DFT results

* TiCuAl₃ (P3m1, no. 156): PET-MAD-S 1.6 (machine-learned potential) mean atomic volume 16 Å^3/atom
* BaNiGe (P4/nmm, no. 129): DFT-LDA calculated band gap 0.0 eV